rhombohedral NaLiAl₂O₄ (#166), superlattice, 2/2 stacking
functional: r2SCAN
formation enthalpy: -2.9 eV atom⁻¹

orthorhombic Ir₅Al₃ (#65)
functional: HSE06
formation enthalpy: -0.7 eV atom⁻¹

tetragonal Mg₃Cd₃Zn₄Sn₂ (#139)
functional: PET-OMAD-S (machine-learned potential)
formation enthalpy: 0.0 eV atom⁻¹

triclinic Ag₂InAlO₂Se₂ (#1)
functional: r2SCAN
formation enthalpy: -1.0 eV atom⁻¹

rhombohedral CsIBr₂ (#166)
functional: MS1
formation enthalpy: -1.2 eV atom⁻¹

trigonal Ag₂BiGaO₄ (#164)
functional: WC
remark: doubtful: it includes the strain energy of another functional's geometry
formation enthalpy: -0.9 eV atom⁻¹

monoclinic MgZn₅S₂Se₄ (#8)
functional: LDA
remark: doubtful: it includes the strain energy of another functional's geometry
formation enthalpy: -0.8 eV atom⁻¹

tetragonal B₄P₂AsSb (#115)
functional: RPA@r2SCAN
formation enthalpy: -0.1 eV atom⁻¹

tetragonal Na₂CdCl₂Br₂ (#139)
functional: HSE06
formation enthalpy: -1.4 eV atom⁻¹

cubic Ta₆GaSi (#200)
functional: SG4
formation enthalpy: -0.2 eV atom⁻¹

cubic AuAgZnIn (#216)
functional: PET-OMAD-S (machine-learned potential)
formation enthalpy: -0.1 eV atom⁻¹

tetragonal NaHSe (#107)
functional: LDA
formation enthalpy: -0.5 eV atom⁻¹
experimental value: NaHSe (II, R-3m): formation enthalpy -116.3 kJ/mol

Cs2Na3LiAsP (Pm)
functional: PBEsol
formation enthalpy: -0.4 eV atom⁻¹

Ba4As2HBr (R-3m)
functional: rev-vdW-DF2
formation enthalpy: -1.3 eV atom⁻¹

orthorhombic Ba₃CaSbTe₂Cl (#71)
functional: r2SCAN
formation enthalpy: -1.9 eV atom⁻¹

trigonal ZrSnC₂ (#156)
functional: HSE06
remark: doubtful: it includes the strain energy of another functional's geometry
formation enthalpy: 0.2 eV atom⁻¹

tetragonal Sr₂Mn₃As₂O₂ (#119)
functional: HSE06
formation enthalpy: -1.6 eV atom⁻¹

RuRh3 (P4/mmm)
functional: MS2
remark: doubtful: it includes the strain energy of another functional's geometry
formation enthalpy: 0.0 eV atom⁻¹

LaAuAl (P-62m)
functional: PBEsol
formation enthalpy: -0.7 eV atom⁻¹

cubic Sc₆TaSbO₂ (#225)
functional: PBEsol
formation enthalpy: -1.4 eV atom⁻¹

monoclinic Ba₂SrAl₂As₄ (#12)
functional: r2SCAN
formation enthalpy: -1.2 eV atom⁻¹

monoclinic NbSeS₄ (#15)
functional: r2SCAN+D3(BJ)
formation enthalpy: -0.5 eV atom⁻¹

monoclinic PtCu₂Al (#10)
functional: PET-OMAD-S (machine-learned potential)
formation enthalpy: -0.4 eV atom⁻¹

tetragonal SrHgF₄ (#123), superlattice, 1/1 stacking
functional: LDA
remark: doubtful: it includes the strain energy of another functional's geometry
formation enthalpy: -2.9 eV atom⁻¹

orthorhombic TiCuGaAl (#47)
functional: PET-OMAD-S (machine-learned potential)
formation enthalpy: -0.4 eV atom⁻¹

orthorhombic Hf₂CoSn₃ (#65)
functional: HSE06
formation enthalpy: 0.1 eV atom⁻¹

tetragonal TaPd₂Al (#123)
functional: PET-OMat-S (machine-learned potential)
formation enthalpy: -0.6 eV atom⁻¹

monoclinic In₅Ga₃N₈ (#8)
functional: PBEsol
formation enthalpy: -0.2 eV atom⁻¹

orthorhombic YPdZn₂Al (#44)
functional: MACE-MPA-0 (machine-learned potential)
formation enthalpy: -0.6 eV atom⁻¹

trigonal YPd₂As₂ (#164)
functional: AM05
formation enthalpy: -0.8 eV atom⁻¹

monoclinic NaLi₂N₉ (#12)
functional: PBEsol
remark: doubtful: two programs disagree under PBEsol
formation enthalpy: -0.2 eV atom⁻¹

tetragonal Hf₂TaC₃ (#139)
functional: PBEsol
formation enthalpy: -0.9 eV atom⁻¹